pyrite-type PdSe2 (010), slab thickness = 9.0 Å; HSE12; calculated band gap 0.00 eV; vs measured: bulk PdSe2 (distorted pyrite-type orthorhombic, Pbca): band gap = 0.4 eV
orthorhombic Br2 Li1 Rb1 (space group Immm); HSE06+BSE; index of refraction at 589 nm (excitons included) 1.843
trigonal Pd1 Si2 Y3 Zn3 (space group P31m), neutral Si vacancy, 27-site supercell, all Δμ = 0 relative to the elemental phases; DFT-HSE06 (remark: doubtful: it includes the strain energy of another functional's geometry); formation enthalpy 2.31 eV
tetragonal Cl3 Cs1 Sr1 (100) (space group P4/mbm), slab thickness = 11.6 Å; MS1; calculated lowest direct bandgap 5.421 eV
monoclinic Ag1 As1 Ba1 Te3 (110) (space group P21/m), slab thickness = 11.6 Å; DFT-PBEsol; calculated lowest direct bandgap 0.921 eV
CsMgI3 (space group P63/mmc); DFT-HSE06; E_f -1.49 eV atom⁻¹
orthorhombic Ba1 Co1 Nd2 O5 (100) (space group Immm), slab thickness = 3.7 Å; DFT-HSE06; total magnetic moment per atom 1.00 μ_B/atom
tetragonal Co4 Ni1 Pt5 (space group P4/mmm), Mn-on-Co substitution (site 2 of 2), x_Mn = 25%; HISS; electronic DOS in a window of about ±0.4 eV centered on the Fermi energy 0.317 states/eV per atom; degree of spin polarisation around E_F -34.03 %; total spin magnetic moment of the cell 13.9 Bohr magnetons; maximum site-projected spin moment 4.393 Bohr magnetons
hexagonal Au1 Mn4 N2 Ni1 (space group P-6m2); DFT-PBEsol; bulk elastic modulus 220 GPa
trigonal C5 Mo2 Si2 Ti1 (space group P3m1), neutral C vacancy (site 2 of 5), simulation box of 40 atoms; DFT-r2SCAN; average outward displacement of the defect's nearest neighbors -0.024 Å; maximum displacement of a host atom from its unrelaxed position 0.387 Å
trigonal S7 Sn3 Te1 Ti1 (space group P3m1), As-on-S substitution (site 2 of 7), on 1 of 21 sublattice sites; HSE06+D3(BJ); electronic DOS in a window of about ±0.4 eV centered on the Fermi energy 0.192 states/eV per atom
monoclinic Cu3 Mo2 O12 W2 Y1 (space group C2/m); DFT-r2SCAN; average distance from W to its 6 nearest neighbors 1.947 Å; average distance from Mo to its 6 nearest neighbors 2.063 Å
trigonal Al2 Mg2 S2 Se3 (space group P-3m1), two-dimensional structure, 2-layer-thick film; HISS; ionization potential 5.59 eV
rhombohedral Ag2 Ga1 Pd1 Y4 (space group R-3m), Cd-on-Ga substitution, on 1 of 4 sublattice sites; DFT-PBEsol; electronic DOS in a window of about ±0.4 eV centered on the Fermi energy 0.704 states/eV per atom
orthorhombic N1 Si1 (space group Pnnm); DFT-HSE06; lattice parameter a 4.780 Å; b-axis lattice constant 7.220 Å; c-axis lattice parameter 2.879 Å; density ρ 2.814 g/cc; mean nearest-neighbor separation 1.735 Å; average distance from N to its 3 nearest neighbors 1.738 Å; vs measured: N1 Si1 (phase not stated): density = 3.17 g/cm³ (silicocyanogen, (Si2N2)x)
MgCoF4 (space group Cmmm), under +1% of biaxial strain in the (001) plane ({001} on the underlying tetragonal axes); DFT-PBEsol; maximum site-projected spin moment 2.552 Bohr magnetons
orthorhombic Al3 Ga1 In4 Sb8 (space group Fmm2), neutral antisite In on the Al sublattice (site 1 of 2), 32-site supercell, all Δμ = 0 relative to the elemental phases; PET-OMAD-S (machine-learned potential); formation enthalpy 0.08 eV
tetragonal Cr2 O8 Sc1 Y1 (100) (space group I-4m2), slab thickness = 10.4 Å; DFT-r2SCAN; work function φ 5.46 eV
Zr5Zn4Ga (space group P4/mmm), (110) surface, 8.7 Å film; PET-MAD-S 1.6 (machine-learned potential); surface energy per unit area 1.81 J m-2
NaCN phase III; DFT-HSE06; calculated band gap 6.86 eV
orthorhombic Al12 Nb1 Ti1 W2 (space group Pmmm), neutral antisite W on the Al sublattice (site 1 of 6), simulation box of 32 atoms; DFT-HSE06; electronic DOS in a window of about ±0.4 eV centered on the Fermi energy 0.242 states/eV per atom
tetragonal In1 Mn1 Ti2 (110) (space group P4/mmm), slab thickness = 6.4 Å; r2SCAN+rVV10; work function φ 4.65 eV
rhombohedral As7 Ga6 In1 (space group R3m), neutral Ga vacancy (site 4 of 6), 42-site supercell, all Δμ = 0 relative to the elemental phases; DFT-r2SCAN (remark: doubtful); formation enthalpy 3.72 eV
orthorhombic Mg5 Zn1 (space group Pmmm), Cd-on-Zn substitution, on 1 of 12 sublattice sites; DFT-HSE06; electronic DOS in a window of about ±0.4 eV centered on the Fermi energy 0.340 states/eV per atom
Ge2SSe (space group P3m1), Sb substituting for Se, 1 in 9; DFT-HSE06; electronic DOS in a window of about ±0.4 eV centered on the Fermi energy 0.082 states/eV per atom
Ag6Mo2O7F3Cl (space group P3m1), neutral O vacancy (site 1 of 3), 38-atom cell, from the pure elements; DFT-PBEsol; formation enthalpy 2.86 eV
Co1 Fe1 Zn1, slab model of the (110) surface, ca. 10 Å thick, outermost cobalt exchanged for iridium; PBEsol+DMFT; largest paramagnetic-state d-shell local moment at long times 2.172 Bohr magnetons; maximum equal-time d-shell moment 2.537 Bohr magnetons
tetragonal N2 Na1 Ta1 (110) (space group I-42d), slab thickness = 15.0 Å; DFT (LDA); electron affinity χ 3.25 eV
TiSn2Pt2Se10 (space group P3m1); DFT-HSE06; calculated HOMO-LUMO energy gap ΔE_HL 0.043 eV
monoclinic O6 Sr3 W1 (space group P21/c), Mg-on-Sr substitution (8-fold site), x_Mg = 16.7%; DD-RSH-CAM; calculated max. energy gap near E_F 6.087 eV; calculated HOMO-LUMO energy gap ΔE_HL 6.087 eV
rhombohedral Ni1 O8 Pt3 (space group R-3m), two-dimensional structure, 1 monolayer; rVV10; electron affinity χ 6.59 eV
Nb3Co8Pt (space group P3m1), Hf substituting for Nb (next to 12 Co, 1 Nb and 3 Pt), 1 in 9; DFT-r2SCAN (remark: not the ground state); electronic DOS in a window of about ±0.4 eV centered on the Fermi energy 1.072 states/eV per atom; degree of spin polarisation around E_F -30.44 %; total spin magnetic moment of the cell 40.42 Bohr magnetons; maximum site-projected spin moment 1.815 Bohr magnetons